Formula  Symmetry  Case  Functional  Remark  Result
one Co atom on a free-standing octahedral (1T) SnS2 monolayer missing one S atom from the upper face and a nearest S atom from the lower face  -  -  r²SCAN+rVV10  this method missed its lab check  binding energy (at its deepest site, against the free atom, positive if bound) 4.48 eV; energy relative to the free atom (at the transition state for passing through) -2.92 eV; energy relative to bulk Co (at its deepest site) 0.42 eV; energy relative to bulk Co (at the transition state for passing through) 1.98 eV; energy relative to an adatom on the pristine sheet (at its deepest site) -0.50 eV; energy relative to an adatom on the pristine sheet (at the transition state for passing through) 1.06 eV
gas-phase oxidative addition MoCp2 + NH3 → MoH(NH2)Cp2  -  -  ωB97X-D3(BJ)  -  reaction entropy at 298 K and 1 bar -171.4 J/(mol K); zero-point contribution to the reaction enthalpy 9.6 kJ/mol
Si2H6 adsorbed on a β-Si3N4(0001) surface terminated with 6.0 OH nm⁻² and 6.0 NH nm⁻²  -  associative (non-dissociative) adsorption at 0.67 nm⁻²  HSE06-D3//r²SCAN+rVV10  not checked against measurements; the surface is metastable, as it has a lower form  adsorption energy (negative if bound) -0.46 eV
the gas-phase dissociative ionization e⁻ + GeCl2(CO) → GeCl(CO)⁺ + Cl + 2 e⁻  -  -  CCSD(T)//ωB97X-D3(BJ)  not checked against measurements  thermochemical threshold energy at 0 K 11.02 eV
hydrogenated amorphous silicon carbonitride (SiCN:H) with 21% H (modelled as Si46N32C26H28)  -  reaction Si-N + HF → Si-F + H-N of one molecule with one Si-N bond, at one 1.73 Å bond picked as typical, with the attacked Si bonded to 2 N and 2 C, and the leaving N to 3 Si at angles of 121° and 122° to the bond  r²SCAN+rVV10  not checked against measurements; the glass is a bond-switching model; this glass's gap and easiest reactions may be those of defects  energy of the molecule beside the bond before it reacts (relative to the free gas and the empty glass) -0.40 eV
AlCpCl2 adsorbed on Al-terminated Al3Ti(110)  -  -  rev-vdW-DF2  this method missed its lab check on binding energies  harmonic free energy of adsorption at 10 Pa (200 °C) -0.83 eV; harmonic free energy of adsorption at 10 Pa (300 °C) -0.55 eV; harmonic free energy of adsorption at 10 Pa (400 °C) -0.28 eV
α-quartz SiO2  P3221, trigonal  Si vacancy defect, total magnetic moment 1 μB for q = -1 and 0 μB for q = -2, metastable configuration at q = -2  DD-r²SCAN  one charge is never the lowest (negative U); one vibration describes it poorly; such values missed their lab check  Huang Rhys factor (charge -1, from the geometry of charge -2) 55; effective phonon energy (charge -1, along the -1/-2 configuration coordinate) 23 meV; Huang Rhys factor (charge -2, from the geometry of charge -1) 51; effective phonon energy (charge -2, along the -1/-2 configuration coordinate) 23 meV; emission width at 0 K (electron capture at charge -1) 0.50 eV; emission width at 0 K (hole capture at charge -2) 0.49 eV
bond scission in MoCl5* yielding MoCl4* + Cl* on hexagonal MoSi2(10-11) terminated by Si atoms  -  -  RPBE//rev-vdW-DF2  this method puts whole depositions too far uphill; the surface itself rearranges  reaction energy (each species adsorbed separately) -0.67 eV
Pd2Al3  P-3m1  cleavage on the (0001) plane, D513 structure, cut between atomic planes 1.50 Å apart, with Al outermost on both sides  r²SCAN+rVV10 on r²SCAN geometries  not checked against measurements  relaxed work of separation (both faces together, in the 1×1 cell) 3.56 J/m²; rigid work of separation (both faces together, unrelaxed) 3.69 J/m²; peak traction (in rigid separation, estimated at r2SCAN's peak opening) 22.1 GPa
rutile MgF2  P42/mnm, tetragonal  Si atom occupying a F lattice site  HSE  a charge may not be stable; a further charge may be stable  lowest stable charge -3 e
H2S adsorbed on bare tetragonal SrTiO3(001), TiO2-ended  -  coverage 0.83 per nm², intact  r²SCAN+rVV10  the real surface's reconstruction is left out  deformation energy of the surface 0.07 eV; deformation energy of the adsorbate 0.00 eV; interaction energy of the deformed adsorbate and surface -0.75 eV; nonlocal dispersion term of the adsorption energy -0.15 eV; zero-point energy change on adsorption 0.07 eV; highest harmonic wavenumber of the adsorbate 2687 cm-1
H atom transfer from adsorbed NH3 to the Si-terminated C54-TiSi2(111) surface, leaving NH2*  -  -  optB88-vdW//rev-vdW-DF2  the same calculation in rev-vdW-DF2 missed its lab check  activation barrier from the adsorbed reactant 0.95 eV; energy of the transition state relative to the gas-phase reactant 0.26 eV
interstitial O in amorphous InGaZnO4 of low density (4.75 g/cm³)  -  at a site where it rests at charge 0 as a peroxide ion, with O bonded to Ga at 1.90 Å, Ga at 1.95 Å, and O bonded to Zn at 2.07 Å, In at 2.33 Å, Fermi level at the conduction band minimum, against ½O2  DD-PBE0  a learned potential made the glass; not checked against measurements, and a related check on crystals missed; a single hole may be bound too weakly; one site in one model  formation energy (charge -1) -0.57 eV
amorphous Al2O3 surface with an OH density of 7.2 nm⁻²  -  reaction O-H* + Mo(MeCp)(CO)2(NO) → O-Mo(CO)2(NO)* + MeCpH (Mo(MeCp)(CO)2(NO) = dicarbonyl(methylcyclopentadienyl)(nitrosyl)molybdenum) at a full inhibitor layer of acetic acid (bound by AcOH + OH* → C2H3O2* + H2O; 5.4 per nm²), less one molecule per cell,, 1.11 nm² of surface per supercell  r²SCAN+rVV10  not checked against measurements; one patch of a glass that a learned potential made; the reference layer relaxed to a lower form; the slab has a lower form  reaction energy (from the separated reactants to the adsorbed products) 1.40 eV; reaction energy (from the separated reactants to the separated products) 1.98 eV
NaSn5  P-421m, tetragonal  cell and coordinates from the r²SCAN meta-GGA  LAK + Boltzmann transport with a constant mean free path  not checked against measurements  transverse orbital magnetoresistance Δρ/ρ (averaged over three axes, with field times mean free path at 100 T nm) 3.4 %; transverse orbital magnetoresistance Δρ/ρ (averaged over three axes, with field times mean free path at 1000 T nm) 140 %; longitudinal orbital magnetoresistance Δρ/ρ (averaged over three axes, with field times mean free path at 100 T nm) 0.95 %; longitudinal orbital magnetoresistance Δρ/ρ (averaged over three axes, with field times mean free path at 1000 T nm) 17 %
native copper oxide modeled as Cu2O(100) with 5.6 bridging OH nm⁻²  -  reaction [C2H3O2]* + Ru(EtCp)2 → EtCp* + [C2H3O2]Ru(EtCp)* (Ru(EtCp)2 = bis(ethylcyclopentadienyl)ruthenium) at a full inhibitor layer of acetic acid (bound by AcOH + OH* → C2H3O2* + H2O; 5.6 per nm²), 1.43 nm² of surface per supercell  optB88-vdW//r²SCAN+rVV10  not checked against measurements; a surface atom is drawn up, over an unknown barrier  reaction energy (from the separated reactants to the adsorbed products) 3.29 eV
amorphous indium-gallium oxide (2:1 In:Ga)  -  O atom (bonded to 3 In and 1 Ga at 1.83 to 2.49 Å), melt-quench model no. 1, without defects  r²SCAN  such values missed their lab check; a learned potential made the glass  quadrupole coupling C_Q of ¹⁷O 3.95 MHz; field-gradient asymmetry η 0.33
bulk solid W(C2H4)2(CO)4  -  molecular crystal, space group Aea2, 2 formula units per primitive cell  rev-vdW-DF2  this method missed its lab check on differences between like compounds; probably too high, as the crystal has no thermal expansion or disorder  sublimation entropy at 298 K and 1 bar 197 J/(mol K)
gas-phase reaction Ti(nPr)Cl3 → TiCl3 + nPr  -  -  CCSD(T)//PBE0-D3(BJ)  -  bond dissociation enthalpy at 298 K 222.9 kJ/mol
substitutional Sn at the Si site 3.0 Å below the Co/Si-terminated CoSi(100) surface  -  -  rev-vdW-DF2  -  height of Sn above the clean surface's top atoms -2.88 Å; displacement of Sn from the lattice site 0.10 Å; distance from Sn to the nearest Co 2.43 Å; distance from Sn to the nearest Si 2.75 Å; Bader charge of Sn 0.50 e; largest displacement of a host atom 0.26 Å
the gas-phase dissociation NbI3⁺ → NbI2⁺ + I  -  -  ωB97M-V//ωB97X-D3(BJ)  not checked against measurements; includes a large, rough spin-orbit shift  dissociation energy at 0 K 2.90 eV
adsorbed Al(CH3)I2 on Mo(111)  -  -  optB88-vdW//rev-vdW-DF2  the same calculation in rev-vdW-DF2 missed its lab check on binding energies  harmonic free energy of adsorption at 10 Pa (200 °C) -2.50 eV; harmonic free energy of adsorption at 10 Pa (300 °C) -2.21 eV; harmonic free energy of adsorption at 10 Pa (400 °C) -1.93 eV
cyclo[C(CH2CH2)CHCHCHCH](ads) + O(ads) → cyclo[C(CHCH2)CHCHCHCH](ads) + OH(ads) on Ru(10-11)  -  -  r²SCAN+rVV10//rev-vdW-DF2  the same calculation in rev-vdW-DF2 missed its lab check; only an estimate, as no saddle converged  activation barrier from the separately adsorbed reactants 1.13 eV
an isolated pair of neutral Kr and Pt atoms  -  lowest electronic state found, positive if the Pt end is positive  scalar-relativistic r²SCAN  -  dipole moment (0.35 Å apart) -2.55 D; dipole moment (0.4 Å apart) -3.40 D; dipole moment (0.45 Å apart) -2.04 D; dipole moment (0.5 Å apart) 1.79 D; dipole moment (0.6 Å apart) 4.00 D; dipole moment (0.7 Å apart) 2.38 D
SnO2:W (P42/mnm, 3.12% of Sn sites, [W] = 8.6×10²⁰ cm⁻³)  -  neutral dopants on a regular lattice, r2SCAN cell of the dopant-free crystal, SOC off  r²SCAN  not checked against measurements  magnetic moment per dopant 0.99 μB; magnetic moment on W 0.77 μB; magnetic moment on W's neighbors -0.04 μB
Ca2Ni12As7  P-6  r2SCAN structure  PBEsol + Boltzmann transport with a constant relaxation time  the same calculation in r2SCAN missed its lab check on Hall coefficients for a constant mean free path; the mean Hall coefficient's sign depends on the scattering that is assumed; so anisotropic that a polycrystal's value can lie far from the mean  ordinary weak-field Hall coefficient at 295 K (negative if electron-like) (field along a) 2.15 ×10⁻¹⁰ m³/C; ordinary weak-field Hall coefficient at 295 K (negative if electron-like) (field along c) -4.04 ×10⁻¹⁰ m³/C; ordinary weak-field Hall coefficient at 295 K (negative if electron-like) (averaged over directions) 0.086 ×10⁻¹⁰ m³/C
PSG with a 1:8 P:Si atomic ratio (modeled as Si32P4O74)  -  one N2 molecule, energetically preferred site in one glass model, centered 3.25 Å from the nearest atom of the unperturbed network, closest approach N–O at 3.13 Å  rev-vdW-DF2 on r²SCAN+rVV10 geometries  not checked against measurements; the glass is a bond-switching model  solution energy (from the free gas, negative if bound) -0.27 eV
amorphous TiO2 with 4.1 OH per nm²  -  reaction O-H* + butanal → O-(butanal·H)*, 1.46 nm² cell  rev-vdW-DF2//r²SCAN+rVV10  r2SCAN+rVV10 missed its lab check on barriers; one patch of a glass that a learned potential made  activation barrier (from the adsorbed state) 0.59 eV; transition-state energy (relative to the separated reactants) -0.45 eV
PtCl(CO)(ads) → Pt(CO)(ads) + Cl(ads) on Si-terminated PtSi(011) (axes b < a < c)  -  -  rev-vdW-DF2  this method missed its lab check  activation barrier from the adsorbed reactant 0.07 eV
polar orthorhombic (Pca21) HfO2 with uncompensated vacancies on 1.56% of the O sites  -  (111) film at 0% biaxial strain, Hf32O63 cell, uniform polarization reversal through the tetragonal structure  HSE06 on r²SCAN+rVV10 geometries  -  calculated band gap (at the transition state) 2.65 eV
otherwise clean GaN(10-10) surface  -  reaction SiH3* + H* → SiH2* + H2(g) (elimination from an adsorbed fragment; the group's H leaves with the other site's H) at two bonded surface atoms (Ga-H and N-SiH3), slab model with a 1.32 nm² lateral cell  ωB97M-V//r²SCAN+rVV10  not checked against measurements  reaction energy (to the separated products) 2.38 eV; reaction energy (to the adsorbed products, before desorption) 2.11 eV; desorption energy of the gaseous product 0.26 eV
gas-phase ligand exchange between MoO2I2 and Zn(C2H5)2 to form MoO2(C2H5)I and Zn(C2H5)I  -  -  transition-state theory with Eckart tunneling on PW6B95-D3(BJ)//ωB97X-D3(BJ)  not checked against measurements  log10 of the rate constant in cm³ molecule⁻¹ s⁻¹ (100 °C, high-pressure limit) -15.9; log10 of the rate constant in cm³ molecule⁻¹ s⁻¹ (200 °C, high-pressure limit) -16.0; log10 of the rate constant in cm³ molecule⁻¹ s⁻¹ (300 °C, high-pressure limit) -16.0; log10 of the rate constant in cm³ molecule⁻¹ s⁻¹ (400 °C, high-pressure limit) -16.0